We ran r²SCAN+D3(BJ) on Bi1 Sb5 Se1 Te8 (space group #8) and found that its volume is 32.8 Å³ per atom.
When the (100) surface of Li2EuGeS4 (space group I-42m) (6.5 Å film) is calculated with HSE06, the largest spin moment on one atom is 6.925 μB.
When substitutional Hf on the Ti site (next to 6 Ga and 6 Ti) in Ga1 Ti2 (space group #63) (4.17% Hf) is calculated with HSE06, the density of states within about 0.4 eV of the Fermi level is 0.562 states/eV per atom.
We ran r²SCAN on the (110) surface of MgSc3Pd2 (space group P4/mmm) (9.5 Å film) and found that its work function is 3.61 eV.